DFT results

With DFT (r2SCAN), we obtain for Ru<sub>3</sub>RhPt<sub>2</sub>(11-20) in No. 156 (8.1 Å thick) a surface energy per unit area of 2.91 J m-2.
Calculations on a nanosheet of CoRe<sub>2</sub>O<sub>8</sub> in No. 164 (number of layers: 2) with r2SCAN+rVV10 yield a cleavage energy of 0.48 J m-2.
With DFT-LDA, we obtain for Co<sub>8</sub>Sn in No. 139 a density of states within about 0.2 eV of the Fermi energy of 1.034 states/eV per atom, a degree of spin polarisation around E<sub>F</sub> of -62.33 % and a highest spin moment of any atom of 1.561 μ_B.
With HSE06+D3(BJ), we obtain for a Sb dopant on a Se site (next to 3 Mo) in ordered W<sub>0.5</sub>Mo<sub>0.5</sub>SSe in No. 156 (1 of 8 replaced) (remark: doubtful: it includes the strain energy of another functional's geometry) a substitution energy of 2.22 eV.
Calculations on WMoRu<sub>5</sub>Ag in No. 38 with hybrid DFT (HSE06) yield a calculated energy gap of 0.00 eV.
Calculations on LaPd<sub>4</sub>P<sub>2</sub> in No. 136 with optB88-vdW yield a density of states within about 0.4 eV of the Fermi energy of 0.617 states/eV per atom.
With r2SCAN+SOC, we obtain for a neutral Mo vacancy (site 1 of 2) in a sheet of TaMo2S6 (27-atom cell, from the pure elements) a formation energy of 6.80 eV.
Calculations on TaWS<sub>2</sub>Te<sub>2</sub> in No. 187 with rev-vdW-DF2 (remark: doubtful: it includes the strain energy of another functional's geometry) yield an enthalpy of formation of -0.59 eV per atom.
Calculations on SrIn<sub>2</sub>SnO<sub>6</sub> in No. 148 with hybrid DFT (HSE06) yield a calculated lowest direct bandgap of 3.980 eV.
Calculations on a (100) film of TaWMo (about 13 Å thick, with Ti for the outermost Mo) with hybrid DFT (HSE06) yield a workfunction of 3.89 eV.
Calculations on Cu4Ga3FeS8 in C2 with DFT (PBEsol) (remark: doubtful: it relaxed to a cell whose proportions differ from the given one's by over 8%) yield a magnetization M of 0.27 Bohr magnetons per atom.
Calculations on the (010) surface of Bi3PS3 in P21/m (4.1 Å film) with DFT-LDA (remark: doubtful: it includes the strain energy of another functional's geometry) yield a surface energy per unit area of 0.46 J m-2.
With DFT (PBEsol), we obtain for a (010)-oriented surface of pucherite (bismuth orthovanadate) (17.8 Å thick) a surface energy per unit area of 0.33 J m-2.
With DFT (PBEsol), we obtain for a (001) slab of IrBi2 in C2/m (11.4 Å thick) a surface energy per unit area of 0.63 J m-2.
Calculations on ordered Ta<sub>0.5</sub>Nb<sub>0.5</sub>NiAl<sub>2</sub>(010) in No. 8 (3.8 Å thick) with hybrid DFT (HSE06) yield a density of states within about 0.2 eV of the Fermi energy of 0.458 states/eV per atom.
Calculations on a Br dopant on a Se site (site 1 of 2) in LaIr<sub>4</sub>Se<sub>8</sub> in No. 166 (1 of 16 replaced) with vdW-DF2 yield a density of states within about 0.4 eV of the Fermi energy of 0.299 states/eV per atom.
With DFT (r2SCAN), we obtain for W2IrRhNi8 in P-4m2 a density of 13.46 g cm⁻³, a mean nearest-neighbour (NN) spacing of 2.441 Å, an avg. distance from Rh to its 16 NNs of 2.741 Å and an avg. distance from Ir to its 16 NNs of 2.739 Å.
Calculations on TiNi<sub>2</sub>ZnAl<sub>4</sub> in No. 12 with DFT (r2SCAN) yield a density of states within about 0.4 eV of the Fermi energy of 0.404 states/eV per atom.
Calculations on a Mn dopant on an Ir site in MoIr<sub>2</sub>Al in No. 123 (1 of 16 replaced) with hybrid DFT (HSE06) yield a density of states within about 0.4 eV of the Fermi energy of 0.267 states/eV per atom.
With M06-SX, we obtain for Ag<sub>2</sub>SnTiTe<sub>4</sub> in No. 42 a calculated energy gap of 0.91 eV.
With MACE-MPA-0 (machine-learned potential), we obtain for Ta6TiC7 in R-3m a shear modulus (VRH average) of 213.7 GPa, a Hill-averaged Young's modulus of 535.0 GPa, a C<sub>11</sub> of 630.5 GPa, a C<sub>12</sub> of 207.9 GPa, a C<sub>13</sub> of 237.3 GPa and a C<sub>33</sub> of 607.7 GPa.
Calculations on a Pb dopant on an Al site in CaPt<sub>2</sub>AlGe in No. 129 (Pb doping level: 10%) with rev-vdW-DF2 yield a density of states within about 0.4 eV of the Fermi energy of 0.535 states/eV per atom.
With DFT (PBEsol), we obtain for the (110) surface of InSnI3 in C2/m (8.6 Å film) an E<sub>vac</sub> − E<sub>VBM</sub> of 5.39 eV.
Calculations on CdInAsS(11-20) in No. 160 (6.3 Å thick) with DFT (PBEsol) yield an EA of 4.17 eV.
Calculations on the (001) surface of MgIr2O6 in P42/mnm (18.5 Å film) with hybrid DFT (HSE06) yield a density of states within about 0.2 eV of the Fermi energy of 0.352 states/eV per atom.
With DFT (r2SCAN), we obtain for Ir substituting for Ru in RuTlF6 in R-3 (1 in 4) a net spin magnetic moment per cell of 11 μ_B and a highest spin moment of any atom of 1.824 μ_B.
With r2SCAN+rVV10, we obtain for a W dopant on a Si site in thortveitite-type indium pyrosilicate (1 of 6 replaced) a net spin magnetic moment per cell of 1.926 μ_B.
Calculations on HgIn2PbI3Cl in Cm with PET-OMat-S+D3(BJ) (machine-learned potential) yield a shear modulus (VRH average) of 7.56 GPa, a Hill-averaged Young's modulus of 19.92 GPa, a frequency of the highest optical mode at Γ in the computed cell of 148.3 cm-1, an energy relative to the composition-weighted average of HgIn<sub>2</sub>PbCl<sub>4</sub> and HgIn<sub>2</sub>PbI<sub>4</sub> in their C2/m forms of -3.320 meV atom⁻¹, an isotropic Poisson ratio (VRH) of 0.318 and a v<sub>L</sub> (polycrystal) of 2.125 km s⁻¹.
Calculations on a Pt dopant on a Si site in silicon(IV) oxide (SiO<sub>2</sub>) in No. 122 (1 of 16 replaced) with DFT (PBEsol) yield a net spin magnetic moment per cell of 2 μ_B and a highest spin moment of any atom of 0.766 μ_B.
Calculations on CaCu<sub>2</sub>As<sub>2</sub>(100) in No. 129 (6.2 Å thick) with DFT (r2SCAN) yield a workfunction of 4.39 eV.
Calculations on LaSnO in No. 129 with DFT (PBEsol) yield a V/N of 22.7 Å³ per atom.
With hybrid DFT (HSE06), we obtain for CaMgGe in No. 129 a calculated lowest direct bandgap of 0.562 eV.